{"formula": "beta-Si3N4", "sg": "P63/m", "case": "Ta on Si's site, charge 0, spin 1/2, about Cs symmetry, nucleus: N with 2 Si at 1.69 to 1.71 Å and 1 Ta at 1.94 Å, 1.94 Å from the atom with the most spin, mean of 2 alike", "xc": "HSE06", "Np↑ − Np↓ in the atom's PAW sphere [electrons]": -0.002}
{"formula": "baddeleyite-type HfO2", "case": "Hf vacancy defect, charge -1, spin 1/2, about C1 symmetry, nucleus: O with 3 Hf at 2.06 to 2.09 Å, 2.89 Å from the atom with the most spin", "xc": "HSE06", "remark": "the state is in doubt", "Np↑ − Np↓ in the atom's PAW sphere [electrons]": 0.011}